With r2SCAN+rVV10, we obtain for triclinic Pd(O2)Cl2 (space group P-1, No. 2) an O–O nearest-neighbor distance of 1.21 Å and a nearest-neighbour Pd–Cl distance of 2.31 Å.
With DFT (r2SCAN), we obtain for tetragonal Pd4CuAl3 (space group P4/mmm, No. 123) a R at λ = 450 nm of 42 %, a R at λ = 550 nm of 61 %, a R at λ = 633 nm of 72 % and a R at λ = 650 nm of 73 %.
With DFT (r2SCAN), we obtain for orthorhombic Mn2ZnN (space group Cmcm, No. 63) a product of resistivity and electron mean free path along the least favourable axis of 51.4 ×10⁻¹⁶ Ω m².
With DFT (r2SCAN), we obtain for cubic CaLaNi4 (space group F-43m, No. 216) an unscreened Drude plasma frequency ħω_p of 3.20 eV, a position of the lowest plasmon resonance of 9.98 eV, a plasmonic quality factor −ε1/ε2 at 633 nm of 0.17, an absorptance averaged over the solar spectrum in the opaque limit of 41 %, a visible light transmission (VLT) through a 10 nm film of 26 % and a mean interband ε″ (800–2500 nm) of 45.
With DFT (r2SCAN), we obtain for rhombohedral SrCaNF (space group R3m, No. 160) an in-plane (ab) electron effective mass of 0.38 mₑ and an electron effective mass me* along the c direction of 0.50 mₑ.
With r2SCAN+rVV10, we obtain for CdSnGe2Cl8 (space group P-1) a conduction-band density-of-states effective mass of 1.3 mₑ, a CB effective density of states at 300 K of 3.8e+19 cm^-3, an energy offset of the second conduction band from the first of 0.63 eV, an effective hole mass of 1.9 mₑ, a hole density-of-states effective mass of 1.9 mₑ and a valence band effective density of states Nv at 300 K of 6.7e+19 cm^-3.
With DFT (r2SCAN), we obtain for tetragonal Ba2Au4ZnGa3 (space group P-4m2, No. 115) a volume of 22.8 Å³/atom.
Calculations on L11 PdPt (space group R-3m) with DFT (r2SCAN) yield a volume of 15.1 Å³/atom.
With DFT (r2SCAN), we obtain for tetragonal Mn2RuIr9 (space group P4/mmm, No. 123) an average Bader volume of Mn of 9.0 Å3, an average Bader volume of Ru of 12.3 Å3 and an average Bader volume of Ir of 15.3 Å3.
With DFT (r2SCAN), we obtain for cubic Pt7Zn (space group Fm-3m, No. 225) an average Bader charge of Pt of -0.12 e and an average Bader charge of Zn of 0.83 e.
With r2SCAN+rVV10, we obtain for rhombohedral Ti4SnTe8 (space group R-3m, No. 166) a ħω_p of 1.47 eV, a root mean square (RMS) electron velocity on the Fermi surface of 2.09 ×10⁵ m/s, an interconnect figure of merit ρλ of 57.1 ×10⁻¹⁶ Ω m², a plasma frequency along the direction where it is lowest of 0.65 eV, an ωp,max of 1.74 eV and a product of resistivity and electron mean free path along the most favourable axis of 41.7 ×10⁻¹⁶ Ω m².
With DFT (r2SCAN), we obtain for orthorhombic Ni3Pt4Cu (space group Pmma, No. 51) a size of the spin moment per nickel atom with spin-orbit interaction included of 0.99 Bohr magnetons, a size of the spin moment per platinum atom with spin-orbit interaction included of 0.34 Bohr magnetons and a total spin moment M_spin with spin–orbit coupling (SOC) of 4.16 μB per formula unit.
With r2SCAN+rVV10, we obtain for orthorhombic RbLiSm2S4 (space group Cmcm, No. 63) a conduction-band density-of-states effective mass of 0.72 mₑ, a CB effective density of states at 300 K of 1.5e+19 cm^-3, an energy offset of the second conduction band from the first of 0.01 eV, an effective hole mass of 1.5 mₑ, a hole density-of-states effective mass of 4.1 mₑ and a valence band effective density of states Nv at 300 K of 2.1e+20 cm^-3.
With DFT (r2SCAN), we obtain for pyrochlore Cu2Hg2SF6 a formation energy from the elements of -1.50 eV/atom.
Calculations on trigonal CsTlNiBr6 (space group P312, No. 149) with r2SCAN+U+rVV10 yield a calculated band gap of 1.99 eV.
With r2SCAN+U, we obtain for LiEuUF8 (space group I-4) a DOS at EF of 0.93 per eV per atom.